surface-bound Al(CH3)ClI on aluminum-terminated Al3Ti(110) by detailed balance with unit sticking on r²SCAN+rVV10//rev-vdW-DF2 (remark: the same calculation in rev-vdW-DF2 missed its lab check on binding energies; some starts fell apart, so it may be short-lived) -> log10 of the desorption rate constant in s⁻¹ at 200 °C -3.0, log10 of the desorption rate constant in s⁻¹ at 300 °C 0.5, log10 of the desorption rate constant in s⁻¹ at 400 °C 3.0
CH3CH(CH3)CH3 on the (10-15) surface of ruthenium by detailed balance with unit sticking on optB88-vdW//rev-vdW-DF2 (remark: the same calculation in rev-vdW-DF2 missed its lab check on binding energies) -> log10 of the desorption rate constant in s⁻¹ at 200 °C 8.2, log10 of the desorption rate constant in s⁻¹ at 300 °C 9.5, log10 of the desorption rate constant in s⁻¹ at 400 °C 10.4
C2H4 on the (211) surface of iridium by detailed balance with unit sticking on RPBE//rev-vdW-DF2 (remark: the same calculation in rev-vdW-DF2 missed its lab check on binding energies) -> log10 of the desorption rate constant in s⁻¹ at 200 °C 3.0, log10 of the desorption rate constant in s⁻¹ at 300 °C 5.3, log10 of the desorption rate constant in s⁻¹ at 400 °C 7.0
SiHF3* on Si-terminated t-MoSi2(112) by detailed balance with unit sticking on r²SCAN+rVV10//rev-vdW-DF2 (remark: the same calculation in rev-vdW-DF2 missed its lab check on binding energies) -> log10 of the desorption rate constant in s⁻¹ at 200 °C 12.8, log10 of the desorption rate constant in s⁻¹ at 300 °C 13.1, log10 of the desorption rate constant in s⁻¹ at 400 °C 13.3